DFT results

otherwise H-terminated Ge(110), reaction P(SiH3)3(g) → P(SiH3)2* + SiH3* (dissociative adsorption) at two bonded surface atoms (bare Ge and bare Ge), surface supercell of 1.36 nm² by rev-vdW-DF2//r2SCAN+rVV10 (remark: r2SCAN+rVV10 missed its lab check on barriers) -> activation barrier (from the adsorbed state) 0.43 eV, transition-state energy (relative to the separated reactants) -0.40 eV, reverse barrier 0.82 eV, overall barrier (largest rise from any state to a later one) 0.43 eV
α-cristobalite SiO2(101) surface with 4.9 single silanol groups/nm², reaction O-H* + SiMeCl3 → O-SiMeCl2* + HCl (first ligand exchange), simulation cell of area 1.63 nm² by HSE06-D3(BJ)//r2SCAN+rVV10 with a CCSD(T) cluster correction (remark: r2SCAN+rVV10 missed its lab check on barriers) -> activation barrier (from the adsorbed state) 0.93 eV, transition-state energy (relative to the separated reactants) 0.36 eV, reverse barrier (from the adsorbed products) 1.44 eV, overall barrier (largest rise from any state to a later one, desorption included) 0.93 eV
adsorbate-free Si(001)-(2×1) surface whose three outermost layers are germanium, reaction SiH3CH3(g) → SiH2CH3* + H* (dissociative adsorption) at the two atoms of one dimer (bare Ge and bare Ge), surface supercell of 2.36 nm² by RPBE//r2SCAN+rVV10 (remark: r2SCAN+rVV10 missed its lab check on barriers) -> activation barrier (from the adsorbed state) 0.77 eV, transition-state energy (relative to the separated reactants) 0.85 eV, reverse barrier 1.58 eV, overall barrier (largest rise from any state to a later one) 0.85 eV
amorphous form of HfOF2, ligand transfer F* + AlCl(CH3)2 → CH3* + AlFCl(CH3), which hands CH3 to a top Hf atom (originally bonded to 6 F), cell area 1.39 nm² by r2SCAN+rVV10 (remark: this method missed its lab check on barriers; a higher saddle may lie on the way; a lower path may exist; one site of one small amorphous model; the barrier may be largely the molecule's release from another site) -> activation barrier (from the adsorbed state) 1.21 eV, transition-state energy (relative to the separated reactants) -0.80 eV, reverse barrier (from the adsorbed products) 1.38 eV, overall barrier (largest rise from any state to a later one, desorption included) 2.58 eV